According to r2SCAN+U, Cr2HF7 [I41md] has a largest altermagnetic splitting of 0.28 eV, a mean altermagnetic splitting of 0.041 eV and a lead of the best altermagnetic order over the best other of 2.3 meV per magnetic atom.